Ti2Rh (I4/mmm), +0.5% biaxial strain in the (100) plane; HSE; density of states within about 0.2 eV of the Fermi level: 0.331 states/eV per atom; mean Fermi velocity: 5.415 10⁵ m/s; energy relative to the unstrained cell: 0.823 meV/atom; mean in-plane stress, positive in tension: 1.769 GPa
tetragonal CaZnSi (I4_1md); SevenNet-l3i5 (machine-learned potential); bulk modulus: 60 GPa